Task: estimate the DFT-LDA result for Al1 Bi1 S1 (C2/m, No. 12) (remark: doubtful: it includes the strain energy of another functional's geometry).
Answer: energy of formation -0.56 eV/atom

Q: What does rev-vdW-DF2 give for AlTeF (P-1)?
A: The bulk modulus is 22 GPa.

Task: estimate the evGW0@PBEsol result for Ge2 O5 Zn1 (C2/c, No. 15).
Answer: calculated band gap 4.37 eV

Task: estimate the DFT (PBEsol) result for Al1 Ga1 O2 Sr6 (I4/mmm, No. 139).
Answer: lattice constant a 7.206 Å, lattice constant c 10.15 Å, density 4.122 g/cm³ and mean distance to the nearest neighbour 2.754 Å

Q: What does DFT (PBEsol) give for Fe1 Ir1 Sc2 (P4/mmm, No. 123)?
A: The volume is 15.5 Å³/atom.

Q: What does DFT-LDA give for D022 VAl3 (I4/mmm) (-1% biaxial strain in the (110) plane)?
A: The calculated band gap is 0.00 eV.

Q: What does HSE06 hybrid DFT give for Nb1 Si1 V2 (Ama2, No. 40) (+1% biaxial strain in the (100) plane, other dimensions held)?
A: The density of states within about 0.2 eV of the Fermi level is 0.810 states/eV per atom, the energy relative to the unstrained cell is 4.058 meV/atom and the mean in-plane stress, positive in tension is 4.401 GPa.

Task: estimate the DFT (PBEsol) result for C1 Ga4 O4 (Cmc2<sub>1</sub>, No. 36) (on the lattice of Al4CO4) (remark: doubtful).
Answer: hole mass (harmonic mean over directions) 0.898 m_e